H-covered Si(111) with one adatom bound to each topmost Si, etch step (*Si)3Si• + NF3(g) → (*Si)3SiF + NF2(g) (the dangling bond taking F from NF3), simulation box with 1.15 nm² in-plane area by transition-state theory on RPBE//r2SCAN+rVV10 (remark: r2SCAN+rVV10 missed its lab check on barriers; semilocal DFT tends to lower or remove radicals' barriers) => log₁₀ of the barrier-crossing rate (s⁻¹ per free site) from the gas phase at 25 °C and 1 Torr -0.5, log₁₀ of the barrier-crossing rate (s⁻¹ per free site) from the gas phase at 250 °C and 1 Torr 1.1, log₁₀ of the barrier-crossing rate (s⁻¹ per free site) from the gas phase at 600 °C and 1 Torr 2.1
(100) surface of Si0.5Ge0.5 in the 2×1 reconstruction with one Cl at each end of every dimer, etch step (*Ge)2(*GeCl)SiCl + HCl(g) → (*Ge)(*GeCl)SiCl2 + *GeH (HCl breaking the Si-Ge back bond), at the silicon atom that originally has one 2.04 Å Si-Cl bond and 2.38, 2.39 and 2.46 Å Si-Ge bonds, losing the 2.38 Å bond, 1.22 nm² per cell by transition-state theory on HSE06-D3(BJ)//r2SCAN+rVV10 with a ωB97M-V cluster correction (remark: r2SCAN+rVV10 missed its lab check on barriers; one random arrangement of the alloy) => log₁₀ of the barrier-crossing rate (s⁻¹ per free site) from the gas phase at 25 °C and 1 Torr -25.8, log₁₀ of the barrier-crossing rate (s⁻¹ per free site) from the gas phase at 250 °C and 1 Torr -13.6, log₁₀ of the barrier-crossing rate (s⁻¹ per free site) from the gas phase at 600 °C and 1 Torr -6.9, log10(k/s⁻¹) for barrier crossing from the adsorbed state at 25 °C -19.5, log10(k/s⁻¹) for barrier crossing from the adsorbed state at 250 °C -6.4
otherwise H-covered 4H-SiC(000-1) with bilayer steps, reaction SiCl2(g) + CH3* → CH2(SiHCl2)* (insertion in a surface bond) at a surface Si atom at a step's edge, a neighbouring Si bears H, 2.62 nm² cell by transition-state theory on ωB97M-V//r2SCAN+rVV10 (remark: not checked against measurements) => log10 r (r in s⁻¹ per free site), from the gas phase at 1 Torr and 1100 °C -4.8, log10 r (r in s⁻¹ per free site), from the gas phase at 1 Torr and 1350 °C -3.7, log10 r (r in s⁻¹ per free site), from the gas phase at 1 Torr and 1600 °C -2.9, log10(k/s⁻¹) from the adsorbed state at 1100 °C 4.2, log10(k/s⁻¹) from the adsorbed state at 1350 °C 5.5, log10(k/s⁻¹) from the adsorbed state at 1600 °C 6.5
a-SiO2 slab with a surface OH concentration of 4.1 per nm², reaction O-H* + InMe3 → O-InMe2* + CH4 (first ligand exchange), simulation box cross-sectional area: 1.45 nm2 by transition-state theory on RPBE//r2SCAN+rVV10 (remark: r2SCAN+rVV10 missed its lab check on barriers; one patch of a glass that a learned potential made) => log10 of the barrier-crossing rate in s⁻¹ per vacant site from the gas phase at 400 °C and 1 Torr -3.2
AlOF in amorphous form, ligand transfer F* + SiCl4 → Cl* + SiFCl3, which hands Cl to a top Al atom (originally bonded to 4 F and 2 O), periodic surface cell, 1.39 nm² in area by transition-state theory on HSE06-D3(BJ)//r2SCAN+rVV10 (remark: r2SCAN+rVV10 missed its lab check on barriers; a lower path may exist; one site of one small amorphous model; the starting site has a lower form) => log10 r (r in s⁻¹ per free site) from the gas phase at 1 Torr, 150 °C -7.4, log10 r (r in s⁻¹ per free site) from the gas phase at 1 Torr, 250 °C -5.8, log10 r (r in s⁻¹ per free site) from the gas phase at 1 Torr, 350 °C -4.8, log10(k/s⁻¹) from the adsorbed state at 150 °C -2.9, log10(k/s⁻¹) from the adsorbed state at 250 °C -0.2, log10(k/s⁻¹) from the adsorbed state at 350 °C 1.7
Si(001) 2×1 surface, H-terminated away from the reaction site, with one Ga atom immediately beneath the site, reaction Si2H6(g) → SiH3* + SiH3* (dissociative adsorption) at the two atoms of one dimer (bare Si and bare Si), slab model with a 2.36 nm² lateral cell by transition-state theory on r2SCAN+rVV10 (remark: this method missed its lab check on barriers) => log10 r (r in s⁻¹ per free site), from the gas phase at 1 Torr and 400 °C 1.5, log10 r (r in s⁻¹ per free site), from the gas phase at 1 Torr and 600 °C 1.7, log10 r (r in s⁻¹ per free site), from the gas phase at 1 Torr and 800 °C 1.9, log10 r (r in s⁻¹ per free site), from the gas phase at 1 Torr and 1000 °C 2.0, log10(k/s⁻¹) from the adsorbed state at 400 °C 9.2, log10(k/s⁻¹) from the adsorbed state at 600 °C 10.0
GaN(0001):H, reaction NH3(g) + H* → NH2* + H2(g) (exchange with a surface group; the molecule's H atom bonds to the surface group's H atom, and the rest of the molecule stays on the surface) at a surface Ga atom, 0.75 ML H coverage, 1.05 nm² surface cell by transition-state theory on rev-vdW-DF2//r2SCAN+rVV10 (remark: not checked against measurements) => log10 r (r in s⁻¹ per free site), from the gas phase at 1 Torr and 700 °C 4.6, log10 r (r in s⁻¹ per free site), from the gas phase at 1 Torr and 900 °C 4.6, log10 r (r in s⁻¹ per free site), from the gas phase at 1 Torr and 1100 °C 4.6, log10(k/s⁻¹) from the adsorbed state at 700 °C 6.3, log10(k/s⁻¹) from the adsorbed state at 900 °C 7.6, log10(k/s⁻¹) from the adsorbed state at 1100 °C 8.6
hydroxylated monoclinic HfO2 (001) slab, 7.6 bridging OH per nm², etch step *Hf + *OH + HF(g) → *Hf-F + H2O(g) (HF turning OH into H2O), periodic surface cell, 1.06 nm² in area by transition-state theory on r2SCAN+rVV10 (remark: not checked against measurements; the barrier may be largely the molecule's release from another site; the products lie above the transition state) => log10 r (r in s⁻¹ per free site) from the gas phase at 1 Torr, 600 °C 4.9, log10(k/s⁻¹) from the adsorbed state at 25 °C 8.3, log10(k/s⁻¹) from the adsorbed state at 250 °C 10.2, log10(k/s⁻¹) from the adsorbed state at 600 °C 11.2
H-covered In0.5Ga0.5P(001)-2×2, reaction Zn(CH3)2(g) + H* → ZnCH3* + CH4(g) (exchange with a surface group; the molecule's C atom bonds to the surface group's H atom, and the rest of the molecule stays on the surface) at a surface P atom, one H on each dimer, 1.28 nm² cell by transition-state theory on ωB97M-V//r2SCAN+rVV10 (remark: not checked against measurements; one random arrangement of the alloy) => log10 r (r in s⁻¹ per free site), from the gas phase at 1 Torr and 400 °C -3.1, log10 r (r in s⁻¹ per free site), from the gas phase at 1 Torr and 550 °C -2.1, log10 r (r in s⁻¹ per free site), from the gas phase at 1 Torr and 700 °C -1.4, log10(k/s⁻¹) from the adsorbed state at 400 °C 3.8, log10(k/s⁻¹) from the adsorbed state at 550 °C 5.5, log10(k/s⁻¹) from the adsorbed state at 700 °C 6.6
fluorine-terminated bixbyite-type In2O3(111) with a F surface density of 3.4 nm⁻², ligand transfer F* + HI → I* + HF, which hands I to a top In atom (originally bonded to 3 O and 3 F), periodic surface cell, 1.78 nm² in area by transition-state theory on RPBE//r2SCAN+rVV10 (remark: r2SCAN+rVV10 missed its lab check on barriers) => log10 r (r in s⁻¹ per free site) from the gas phase at 1 Torr, 150 °C -7.7, log10 r (r in s⁻¹ per free site) from the gas phase at 1 Torr, 250 °C -5.8, log10 r (r in s⁻¹ per free site) from the gas phase at 1 Torr, 350 °C -4.4
AlN(10-10) surface with one NH2 bonded to each topmost Al atom and one H to each topmost N atom, reaction N-AlMe(OiPr)* + NH2 → N-Al(OiPr)(CH2)* + NH3 (hydrogen abstraction by a radical; following N-H* + AlMe2(OiPr) → N-AlMe(OiPr)* + CH4; the grafted Al is bonded to one N and one NH2 of the surface), simulation box cross-sectional area: 0.93 nm2 by transition-state theory on rev-vdW-DF2//r2SCAN+rVV10 (remark: not checked against measurements) => log10 of the barrier-crossing rate in s⁻¹ per vacant site from the gas phase at 400 °C and 1 Torr 4.9
otherwise hydrogen-covered InN(0001) surface, reaction H2(g) + CH3* → H* + CH4(g) (exchange with a surface group; the molecule's H atom bonds to the surface group's C atom, and the rest of the molecule stays on the surface) at a surface In atom, three out of four top-layer atoms carry H, as does an In next to the site, 1.30 nm² simulation cell by transition-state theory on ωB97M-V//r2SCAN+rVV10 (remark: not checked against measurements) => log10 r (r in s⁻¹ per free site), from the gas phase at 1 Torr and 400 °C -4.1, log10 r (r in s⁻¹ per free site), from the gas phase at 1 Torr and 550 °C -2.8, log10 r (r in s⁻¹ per free site), from the gas phase at 1 Torr and 700 °C -1.9